Calculated properties

crystal	case	method	remark	result
bare Ru(0001)	bis(acetylacetonato)dicarbonylruthenium adsorbed on a full inhibitor layer of butanethiol (bound by BuSH → C4H9S* + ½ H2; 5.7 per nm²), less one molecule per cell,, 1.57 nm² cell	transition-state theory on r2SCAN+rVV10	not checked against measurements; with estimated vibrations	k_B T² d ln k_des/dT for molecular desorption at 250 °C 0.65 eV; base-10 logarithm of the Arrhenius A factor for non-dissociative desorption in s⁻¹ at 250 °C 18.7; log10 of the first-order rate constant for molecular desorption in s⁻¹ at 150 °C 10.9; log10 of the first-order rate constant for molecular desorption in s⁻¹ at 250 °C 12.4
a-Si₃N₄ (F: 4.3 nm⁻², NH: 4.3 nm⁻²)	tetrakis(tert-butoxo)hafnium adsorbed, 1.16 nm² supercell	transition-state theory on rev-vdW-DF2//r2SCAN+rVV10	not checked against measurements; crowded by its periodic images; one patch of a glass that a learned potential made; the slab has a lower form	k_B T² d ln k_des/dT for molecular desorption at 250 °C 0.98 eV; log10 of the first-order rate constant for molecular desorption in s⁻¹ at 150 °C 8.9; log10 of the first-order rate constant for molecular desorption in s⁻¹ at 250 °C 11.1; log10 of the first-order rate constant for molecular desorption in s⁻¹ at 350 °C 12.7
bare TiN(100)	Mo(CO)6 adsorbed on a full inhibitor layer of benzaldehyde (bound by benzaldehyde → benzaldehyde*; 2.2 per nm²), less one molecule per cell,, 1.78 nm² cell	transition-state theory on r2SCAN+rVV10	not checked against measurements; its electronic state is in doubt; with estimated vibrations	k_B T² d ln k_des/dT for molecular desorption at 250 °C 1.26 eV; base-10 logarithm of the Arrhenius A factor for non-dissociative desorption in s⁻¹ at 250 °C 18.9; log10 of the first-order rate constant for molecular desorption in s⁻¹ at 150 °C 3.9; log10 of the first-order rate constant for molecular desorption in s⁻¹ at 250 °C 6.8; log10 of the first-order rate constant for molecular desorption in s⁻¹ at 350 °C 8.7
a-HfO₂ with an OH site density of 6.7 sites/nm²	(cyclopentadienyl)trimethoxohafnium adsorbed on a full inhibitor layer of aniline (bound by aniline + OH* → C6H6N* + H2O; 4.2 per nm²), 1.19 nm² supercell	transition-state theory on optB88-vdW//r2SCAN+rVV10	not checked against measurements; one patch of a glass that a learned potential made; with estimated vibrations	k_B T² d ln k_des/dT for molecular desorption at 250 °C 0.73 eV; log10 of the first-order rate constant for molecular desorption in s⁻¹ at 150 °C 9.6; log10 of the first-order rate constant for molecular desorption in s⁻¹ at 250 °C 11.3; log10 of the first-order rate constant for molecular desorption in s⁻¹ at 350 °C 12.4
amorphous MoO3 with 4.1 OH per nm² (a model of molybdenum's native oxide)	bis(ethylcyclopentadienyl)ruthenium adsorbed on a full inhibitor layer of pyridine (bound by pyridine → C5H4N* + H*; 2.0 per nm²), less one molecule per cell,, 1.46 nm² cell	transition-state theory on rev-vdW-DF2//r2SCAN+rVV10	not checked against measurements; one patch of a glass that a learned potential made; with estimated vibrations	k_B T² d ln k_des/dT for molecular desorption at 250 °C 0.72 eV; log10 of the first-order rate constant for molecular desorption in s⁻¹ at 150 °C 9.6; log10 of the first-order rate constant for molecular desorption in s⁻¹ at 250 °C 11.3; log10 of the first-order rate constant for molecular desorption in s⁻¹ at 350 °C 12.4
amorphous SiO2 with 4.1 OH per nm²	RuO4 adsorbed on a full inhibitor layer of (dimethylamino)dimethyl(octyl)silane (bound by SiMe2(nOct)(NMe2) + H* → SiC10H23* + C2H7N; 2.8 per nm²), 1.45 nm² cell	transition-state theory on r2SCAN+rVV10	not checked against measurements; one patch of a glass that a learned potential made; the slab has a lower form; with estimated vibrations	k_B T² d ln k_des/dT for molecular desorption at 250 °C 0.54 eV; base-10 logarithm of the Arrhenius A factor for non-dissociative desorption in s⁻¹ at 250 °C 15.4; log10 of the first-order rate constant for molecular desorption in s⁻¹ at 150 °C 8.9; log10 of the first-order rate constant for molecular desorption in s⁻¹ at 250 °C 10.2; log10 of the first-order rate constant for molecular desorption in s⁻¹ at 350 °C 11.0
clean tungsten (110) surface	MoO2Br2 adsorbed on a full inhibitor layer of butanethiol (bound by BuSH → C4H9S* + ½ H2; 6.1 per nm²), less one molecule per cell,, 1.48 nm² supercell	transition-state theory on rev-vdW-DF2//r2SCAN+rVV10	not checked against measurements; it binds more strongly between the inhibitors; the adsorbed precursor is ionized, so this holds only at about one per cell; the reference layer relaxed to a lower form; with estimated vibrations	k_B T² d ln k_des/dT for molecular desorption at 400 °C 0.74 eV; log10 of the first-order rate constant for molecular desorption in s⁻¹ at 250 °C 9.9; log10 of the first-order rate constant for molecular desorption in s⁻¹ at 400 °C 11.5; log10 of the first-order rate constant for molecular desorption in s⁻¹ at 550 °C 12.5
Si₀.₅Ge₀.₅(100) with OH on each dimer's Si and H on its Ge, on alternate sides of the row	tricarbonyl(trimethylenemethane)ruthenium adsorbed, 1.22 nm² supercell	transition-state theory on r2SCAN+rVV10	not checked against measurements; one random arrangement of the alloy	k_B T² d ln k_des/dT for molecular desorption at 250 °C 0.51 eV; base-10 logarithm of the Arrhenius A factor for non-dissociative desorption in s⁻¹ at 250 °C 17.5; log10 of the first-order rate constant for molecular desorption in s⁻¹ at 150 °C 11.4; log10 of the first-order rate constant for molecular desorption in s⁻¹ at 250 °C 12.6
clean rhodium (111) surface	bis(ethylcyclopentadienyl)ruthenium adsorbed on a full inhibitor layer of (dimethylamino)trimethylsilane (bound by SiMe3(NMe2) → SiC5H14N* + ½ H2; 2.0 per nm²), 0.99 nm² supercell	transition-state theory on r2SCAN+rVV10	not checked against measurements; crowded by its periodic images; r2SCAN+rVV10's magnetism here may be an artefact; with estimated vibrations	k_B T² d ln k_des/dT for molecular desorption at 250 °C 0.99 eV; base-10 logarithm of the Arrhenius A factor for non-dissociative desorption in s⁻¹ at 250 °C 18.2; log10 of the first-order rate constant for molecular desorption in s⁻¹ at 150 °C 6.5; log10 of the first-order rate constant for molecular desorption in s⁻¹ at 250 °C 8.7; log10 of the first-order rate constant for molecular desorption in s⁻¹ at 350 °C 10.2
GaN(0001), with OH on three in four of the top Ga atoms and H2O on the rest	HfCl4 adsorbed, 1.05 nm² cell	transition-state theory on optB88-vdW//r2SCAN+rVV10	not checked against measurements; includes a surface proton's move; the polar slab has an unscreened field; the slab has a lower form	k_B T² d ln k_des/dT for molecular desorption at 250 °C 1.82 eV; log10 of the first-order rate constant for molecular desorption in s⁻¹ at 150 °C -2.8; log10 of the first-order rate constant for molecular desorption in s⁻¹ at 250 °C 1.3; log10 of the first-order rate constant for molecular desorption in s⁻¹ at 350 °C 4.1; log10 of the first-order rate constant for molecular desorption in s⁻¹ at 450 °C 6.1
bare Co(0001)	MoCl5 adsorbed on a full inhibitor layer of butylphosphonic acid (bound by BuPO3H2 → PC4H10O3* + ½ H2; 5.4 per nm²), 1.47 nm² cell	transition-state theory on rev-vdW-DF2//r2SCAN+rVV10	not checked against measurements; the adsorbed precursor is ionized, so this holds only at about one per cell; with estimated vibrations	k_B T² d ln k_des/dT for molecular desorption at 400 °C 0.66 eV; log10 of the first-order rate constant for molecular desorption in s⁻¹ at 250 °C 10.5; log10 of the first-order rate constant for molecular desorption in s⁻¹ at 400 °C 11.9; log10 of the first-order rate constant for molecular desorption in s⁻¹ at 550 °C 12.8
clean copper (111) surface	bis(acetylacetonato)dicarbonylruthenium adsorbed, 1.48 nm² supercell	transition-state theory on r2SCAN+rVV10	the adsorbed molecule has a nearly broken bond	k_B T² d ln k_des/dT for molecular desorption at 250 °C 1.87 eV; base-10 logarithm of the Arrhenius A factor for non-dissociative desorption in s⁻¹ at 250 °C 18.5; log10 of the first-order rate constant for molecular desorption in s⁻¹ at 150 °C -3.9; log10 of the first-order rate constant for molecular desorption in s⁻¹ at 250 °C 0.4; log10 of the first-order rate constant for molecular desorption in s⁻¹ at 350 °C 3.3; log10 of the first-order rate constant for molecular desorption in s⁻¹ at 450 °C 5.4